Computed values

| formula | symmetry | system | method | result | experiment |
|---|---|---|---|---|---|
| Au2NiAg | F-43m | on the lattice of Cu2NiAg | GGA-PBE | min. optical phonon freq. at Γ (imag. as negative) 185.4 cm^-1 | - |
| rhombohedral CaTiO3 (calcium titanate) | R3m | on the lattice of SrTiO3 | GGA-PBE | min. optical phonon freq. at Γ (imag. as negative) 25.57 cm^-1 | - |
| orthorhombic Fe7Co intermetallic | Cmmm | - | EAM (force field) | min. optical phonon freq. at Γ (imag. as negative) 115.9 cm^-1 | - |
| AuIn2Sn2 | C2/c | - | PET-OMat-S (machine-learned potential) | min. optical phonon freq. at Γ (imag. as negative) 30.16 cm^-1 | - |
| trigonal ordered Ga0.5Al0.5Bi | P3m1 | - | PET-OMat-S (machine-learned potential) | min. optical phonon freq. at Γ (imag. as negative) 28.72 cm^-1 | - |
| w-boron nitride | P6_3mc | -2.4% uniaxial strain along [11-20] | GGA-PBE | min. optical phonon freq. at Γ (imag. as negative) 472.3 cm^-1; mean high-frequency relative permittivity 4.606 | unstrained BN (phase not stated): electronic permittivity 4.5 |
| 4H-zinc sulfide | - | +0.8% biaxial strain in the (0001) plane | Stillinger-Weber (force field) | min. optical phonon freq. at Γ (imag. as negative) 57.48 cm^-1 | - |
| tetragonal Pb2ScNbO6 (lead scandium niobate) | P4/mmm | - | MACE-MPA-0 (machine-learned potential) | min. optical phonon freq. at Γ (imag. as negative) -208.9 cm^-1 | - |
| tetragonal WSbO4 | I4_1/a | - | PET-OMat-S (machine-learned potential) | min. optical phonon freq. at Γ (imag. as negative) -166.4 cm^-1 | - |
| rhombohedral PbSi4C5 | R3m | -1.2% biaxial strain in the (0001) plane | GGA-PBE | min. optical phonon freq. at Γ (imag. as negative) 75.16 cm^-1 | - |
| orthorhombic ordered W0.5Mo0.5O3 | Amm2 | +1% biaxial strain in the (001) plane | r²SCAN | min. optical phonon freq. at Γ (imag. as negative) -85.15 cm^-1 | - |
| tetragonal K2Na2OCl2 | I4/mmm | - | SevenNet-l3i5 (machine-learned potential) | min. optical phonon freq. at Γ (imag. as negative) -45.42 cm^-1 | - |
| rhombohedral potassium niobium sulfide (KNbS3) | R3m | - | GGA-PBE | min. optical phonon freq. at Γ (imag. as negative) 88.97 cm^-1 | - |
| orthorhombic ordered Ge0.25Si0.75O2 | Immm | +1.5% biaxial strain in the (010) plane | rigid-ion Morse (force field) | min. optical phonon freq. at Γ (imag. as negative) 56.09 cm^-1 | - |
| orthorhombic lead strontium zirconium oxide (PbSrZr2O6) | Cmmm | - | SevenNet-0+D3(BJ) (machine-learned potential) | min. optical phonon freq. at Γ (imag. as negative) -90.32 cm^-1 | - |
| orthorhombic sodium nickel oxide (Na2NiO2) | Immm | +3% uniaxial strain along [100], other dimensions held | r²SCAN | min. optical phonon freq. at Γ (imag. as negative) 147.4 cm^-1 | - |